Computed values

| Formula | Space group | Case | Functional | d_min(Ru–Se), q = +2 [Å] | Displacement of Ru from the lattice site in charge state +2 [Å] | d_min(Ru–Se), q = +1 [Å] | Displacement of Ru from the lattice site in charge state +1 [Å] | d_min(Ru–Se), q = 0 [Å] | Displacement of Ru from the lattice site in charge state 0 [Å] |
|---|---|---|---|---|---|---|---|---|---|
| MgSe4Zn3 | P-43m | Ru on the Zn site, ordered alloy | DD-RSH-CAM | 2.35 | 0.02 | 2.51 | 0.01 | 2.55 | 0.00 |